Computed values

VMo₂CrN₄ [P-6m2], niobium atom occupying a molybdenum lattice site (Nb_Mo), 1-in-8 replacement; r2SCAN; density of states within about 0.4 eV of the Fermi level: 0.456 states/eV per atom
Rh₃Cu [I4/mmm]; PBEsol; density of states within about 0.4 eV of the Fermi level: 1.196 states/eV per atom
Sr₃Cu₂Zn₂As₄ [P-3m1]; SCAN+rVV10; density of states within about 0.4 eV of the Fermi level: 0.050 states/eV per atom
TiVS₃ [P2₁/m], selenium atom occupying a sulfur lattice site (Se_S) (4-fold site), 1-in-18 replacement; HISS (remark: doubtful: the cells may be in different spin or electronic states, so their differences needn't come from the stated change); density of states within about 0.4 eV of the Fermi level: 0.368 states/eV per atom